First-principles data

When Mg3CoO4 in R-3m, no. 166 is calculated with r²SCAN+U, the bulk modulus B is 173 GPa. We ran r2SCAN on CaMnNCl in Pmmn, no. 59 and found that its bulk modulus B is 41 GPa. We ran r²SCAN+U on Cu3TiTa3O11 in C2/c, no. 15 and found that its bulk modulus B is 221 GPa. We ran r²SCAN+U on Mg2FeF6 in P4_2/mnm, no. 136 and found that its bulk modulus B is 107 GPa. We ran r2SCAN on Sc2IrO6 in P42/mnm and found that its bulk modulus B is 195 GPa. We ran r²SCAN+rVV10 on NiPtS2Cl2 in R-3m, no. 166 and found that its bulk modulus B is 39 GPa. When ZnBe2Se3 in Imm2, no. 44 is calculated with r²SCAN+rVV10, the bulk modulus B is 76 GPa. We ran r2SCAN on ReRuB4 in Pmma, no. 51 and found that its bulk modulus B is 333 GPa. When KMo3Te3 in P6_3/m, no. 176 is calculated with r²SCAN+rVV10, the bulk modulus B is 36 GPa. We ran r2SCAN on Ga7Ti2V7O32 in P1, no. 1 and found that its bulk modulus B is 169 GPa. When BiAsO3 in P-1 is calculated with r²SCAN+D4, the bulk modulus B is 36 GPa. We ran r2SCAN on Tl4(TeO3)3 in P3_1, no. 144 and found that its bulk modulus B is 14 GPa. When GeSiSe4 in I-4 is calculated with r²SCAN+rVV10, the bulk modulus B is 25 GPa. When MgSi10C10 in P3m1, no. 156 is calculated with PBEsol, the bulk modulus B is 203 GPa. We ran r2SCAN on AsP in P3m1, no. 156 and found that its bulk modulus B is 24 GPa. When LaSc2Te4 in Cmcm, no. 63 is calculated with r²SCAN+rVV10, the bulk modulus B is 56 GPa.